Computed values

## CaIr2GaSi (P4/nmm), (100) surface, 6.2 Å film
PET-MAD-S 1.6 (machine-learned potential) results
surface energy: 1.53 J m⁻²

## VHfTaC3 (I4mm), (110) surface, 8.8 Å film
r2SCAN+D3(BJ) results
surface energy: 1.76 J m⁻²

## tetragonal Th2NBiO(100) surface (I-4m2, no. 119), 6.1 Å thick
r2SCAN results
remark: doubtful: it includes the strain energy of another functional's geometry
surface energy: 1.39 J m⁻²

## Sc4CS3 (I4/mmm), (100) surface, 5.0 Å film
r2SCAN+D3(BJ) results
remark: doubtful: it includes the strain energy of another functional's geometry
surface energy: 0.91 J m⁻²

## trigonal In2CuNi2(10-10) surface (P-3m1, no. 164), 3.6 Å thick
N12 results
remark: doubtful: it includes the strain energy of another functional's geometry
surface energy: 1.45 J m⁻²

## tetragonal BiGaPt2Zr2(110) surface (I-42d, no. 122), 8.9 Å thick
HSEsol+SOC results
remark: doubtful: it includes the strain energy of another functional's geometry
surface energy: 1.83 J m⁻²

## monoclinic MoHfTi2C4(010) surface (C2/m, no. 12), 7.7 Å thick
r2SCAN+SOC results
remark: doubtful: it includes the strain energy of another functional's geometry
surface energy: 3.33 J m⁻²

## tetragonal PbSr3Te4(110) surface (P4/mmm, no. 123), 6.6 Å thick
PBEsol results
surface energy: 0.28 J m⁻²

## hexagonal NiHfGe(11-20) surface (P6_3mc, no. 186), 8.1 Å thick
PET-OMat-S (machine-learned potential) results
surface energy: 1.94 J m⁻²

## SrRhAs (P213), (001) surface, 6.5 Å film
HSE06 results
remark: doubtful: it includes the strain energy of another functional's geometry
surface energy: 1.02 J m⁻²

## monoclinic HfY2MgO6(010) surface (P2_1/c, no. 14), 8.5 Å thick
HISS results
remark: doubtful: it includes the strain energy of another functional's geometry
surface energy: 1.56 J m⁻²

## trigonal AlAgCo2(11-20) surface (P3m1, no. 156), 4.0 Å thick
PBEsol results
surface energy: 1.78 J m⁻²